{"formula": "amorphous Al0.38Y0.32Si0.3O1.348N0.201", "xc": "r2SCAN+rVV10", "remark": "a learned potential made the glass", "electronic dielectric constant": 3.21, "static dielectric constant": 10.5}
{"formula": "amorphous (SiO2)0.571(BaO)0.33(B2O3)0.099", "xc": "r2SCAN+rVV10", "remark": "a learned potential made the glass", "electronic dielectric constant": 2.56, "static dielectric constant": 7.71}
{"formula": "amorphous Hf0.59Al0.41O0.788N0.671", "xc": "r2SCAN+rVV10", "remark": "a learned potential made the glass", "electronic dielectric constant": 4.94, "static dielectric constant": 19.4}
{"formula": "amorphous (ZrO2)0.56(HfO2)0.44", "xc": "r2SCAN+rVV10", "remark": "a learned potential made the glass", "electronic dielectric constant": 4.66, "static dielectric constant": 23.7}
{"formula": "amorphous Si0.53Al0.47O1.24N0.35", "xc": "r2SCAN+rVV10", "remark": "a learned potential made the glass", "electronic dielectric constant": 2.86, "static dielectric constant": 7.30}
{"formula": "amorphous (ZrO2)0.816(La2O3)0.117(TiO2)0.067", "xc": "r2SCAN+rVV10", "remark": "a learned potential made the glass", "electronic dielectric constant": 4.55, "static dielectric constant": 24.7}
{"formula": "amorphous Ge34Te35Se31", "xc": "r2SCAN+rVV10", "remark": "a learned potential made the glass", "electronic dielectric constant": 10.9, "static dielectric constant": 18.7}
{"formula": "amorphous Ge21As19Sb22Se38", "xc": "r2SCAN+rVV10", "remark": "a learned potential made the glass", "electronic dielectric constant": 13.6, "static dielectric constant": 23.7}
{"formula": "amorphous Si16As22Se62", "xc": "r2SCAN+rVV10", "remark": "a learned potential made the glass", "electronic dielectric constant": 5.89, "static dielectric constant": 8.25}
{"formula": "amorphous (HfO2)0.767(MgO)0.197(Al2O3)0.036", "xc": "r2SCAN+rVV10", "remark": "a learned potential made the glass", "electronic dielectric constant": 4.09, "static dielectric constant": 18.0}
{"formula": "amorphous (TiO2)0.39(HfO2)0.37(ZrO2)0.24", "xc": "r2SCAN+rVV10", "remark": "a learned potential made the glass", "electronic dielectric constant": 4.84, "static dielectric constant": 21.8}
{"formula": "amorphous Hf45Al26Zr22Ti7 oxide", "xc": "r2SCAN+rVV10", "remark": "a learned potential made the glass", "electronic dielectric constant": 4.22, "static dielectric constant": 19.4}